DFT results

formula	space group	case	theory	remark	calculated bandgap [eV]
triclinic CuGaClBr₃	#1	-	DD-r²SCANH	-	4.48
tetragonal CaLaRh₄Ge₄	#123	-	HSE	-	0.00
In2GaAlAs4	P3m1	on the lattice of In2GaAlP4	B3PW91	-	1.42
Ru2P2SeS	P-1	P-1 order with 57% unlike pairs	GGA-PBEsol	-	0.44
monoclinic C₁₀H₁₀Cl₄N₂Pt	#12	at 1.5 GPa	rev-vdW-DF2	-	0.79
trigonal Ba₂CaSe₃	#164	-	HSE	-	2.77
rhombohedral Cu₆Si	#166	-	HSE	-	0.00
trigonal MgPbSnTe₃	#156	+3% strain applied along the [0001] axis	HSE	-	0.22
monoclinic W₂ReS₄Se₂	#8	at 4 GPa	BEEF-vdW	-	0.00
orthorhombic In₃GaAs₂Sb₂	#25	+1% strain applied along the [010] axis	SCAN	-	0.00
SrFeBi2O6	R3	+2% uniaxial strain along [0001]	HSE	-	0.34
CoAsS3	C2/m	on the lattice of CoPS3	LAK	-	0.00
orthorhombic Cs₂CuMnI₅Cl	#42	up-up-down magnetic order	HSE	-	0.95
monoclinic Cu₄Zr₂Te₅S	#8	ε_biax = +3% in the (001) plane	r²SCAN	-	0.35
tetragonal Pb₄S₂SeTe	#121	-	HSE	-	0.70
tetragonal TiVO₄	#109	-1% strain applied along the [100] axis	r²SCAN	doubtful: the gap is so narrow that the bands may be crossed or inverted	0.09